First-principles data

Task: estimate the LAK on r2SCAN geometries result for a Zn atom (bonded to 6 O at 2.00 to 2.46 Å) in a-InGaZnO (In:Ga:Zn = 2:3:1) (quenched sample no. 1, free of defects) (remark: such values missed their lab check; a learned potential made the glass).
Answer: quadrupole coupling C_Q of ⁶⁷Zn 22.5 MHz

Q: What does LAK on r2SCAN geometries give for a Zn atom (bonded to 4 O; 3.20 Å from the defect) at interstitial H (charge +1; as a hydroxyl; nearest metals Ga at 2.4 Å, In at 2.6 Å, Zn at 3.2 Å, Zn at 3.4 Å and Ga at 3.8 Å) in amorphous InGaZnO4 of low density (5.24 g/cm³) (remark: such values missed their lab check; a learned potential made the glass; the structure isn't a minimum in HSE06)?
A: The quadrupole coupling C_Q of ⁶⁷Zn is 32.4 MHz.

Q: What does LAK on r2SCAN geometries give for a Zn atom (bonded to 4 O; 3.45 Å from the defect) at an O vacancy holding one H (charge +1; as H on metal; the missing O was bonded to 2 In, 1 Ga and 1 Zn; nearest metals In at 2.0 Å, In at 2.2 Å, Zn at 2.5 Å, Ga at 2.8 Å and Zn at 3.6 Å) in a-InGaZnO (In:Ga:Zn = 5:1:3) (remark: such values missed their lab check; a learned potential made the glass; the structure isn't a minimum in HSE06)?
A: The quadrupole coupling C_Q of ⁶⁷Zn is 17.3 MHz.

Task: estimate the HSE06 on r2SCAN geometries result for a Zn atom (bonded to 3 O; to 4 O without the defect; 2.62 Å from the defect) at an O vacancy (charge 0; the missing O was bonded to 2 In and 2 Zn; nearest metals In at 1.7 Å, In at 2.2 Å, Zn at 2.2 Å, Zn at 2.6 Å and In at 3.4 Å) in a-InGaZnO (In:Ga:Zn = 4:2:3) (remark: such values missed their lab check; a learned potential made the glass).
Answer: quadrupole coupling C_Q of ⁶⁷Zn 55.2 MHz

Q: What does r2SCAN meta-GGA give for a Zn atom (bonded to 4 O; 3.95 Å from the defect) at an O vacancy holding one H (charge -1; as H on metal; the missing O was bonded to 2 Ga and 1 Zn; nearest metals Ga at 1.8 Å, Zn at 1.9 Å, Ga at 2.7 Å, Ga at 3.1 Å and Ga at 3.4 Å) in a-InGaZnO (In:Ga:Zn = 1:1:4) (remark: such values missed their lab check; a learned potential made the glass; it may ionize in a larger cell; metals trap two of the electrons, and in HSE06 such forms are almost never as stable as charge +1; the sign means little, as η is near 1)?
A: The quadrupole coupling C_Q of ⁶⁷Zn is -12.6 MHz and the field-gradient asymmetry η is 0.92.

Q: What does HSE06 on r2SCAN geometries give for a Zn atom (bonded to 4 O; 2.97 Å from the defect) at an O vacancy holding one H (charge +1; as H on metal; the missing O was bonded to 1 In, 1 Ga and 2 Zn; nearest metals Ga at 1.8 Å, Zn at 2.0 Å, In at 2.1 Å, Zn at 2.7 Å and Zn at 3.0 Å) in a-InGaZnO (In:Ga:Zn = 5:1:6) (remark: such values missed their lab check; a learned potential made the glass)?
A: The quadrupole coupling C_Q of ⁶⁷Zn is 22.5 MHz.

Q: What does HSE06 on r2SCAN geometries give for a Zn atom (bonded to 5 O at 2.03 to 2.26 Å) in amorphous oxide of Ga and Zn in the atomic ratio 2:1 (quenched sample no. 2, free of defects) (remark: such values missed their lab check; a learned potential made the glass)?
A: The quadrupole coupling C_Q of ⁶⁷Zn is 14.2 MHz.

Task: estimate the LAK on r2SCAN geometries result for a Zn atom (bonded to 4 O; 3.95 Å from the defect) at an O vacancy holding one H (charge +1; as H on metal; the missing O was bonded to 3 In and 1 Zn; nearest metals Zn at 2.2 Å, In at 2.2 Å, In at 2.3 Å, In at 2.3 Å and Zn at 3.4 Å) in amorphous oxide of In and Zn in the atomic ratio 2:1 (remark: such values missed their lab check; a learned potential made the glass).
Answer: quadrupole coupling C_Q of ⁶⁷Zn -13.5 MHz